Calculated properties

| Crystal | Symmetry | System | Method | Theoretical minimum direct band gap [eV] |
|---|---|---|---|---|
| Ga5NPAs3 | Cm | (010) surface, 5.7 Å film | SG4 | 0.763 |